First-principles data

transition-state theory on optB88-vdW//r2SCAN+rVV10 run on amorphous SiO₂ with 4.1 OH/nm², bis(ethylcyclopentadienyl)ruthenium adsorbed on a full inhibitor layer of dichlorodimethylsilane (bound by SiMe2Cl2 + H* → SiC2H6Cl* + HCl; 2.8 per nm²), less one molecule per cell,, 1.45 nm² cell, gas at 10 Pa (remark: not checked against measurements; one patch of a glass that a learned potential made; the slab has a lower form; with estimated vibrations) finished: log10(θ) at adsorption-desorption equilibrium for the intact molecule, 250 °C, reactions ignored = -4.1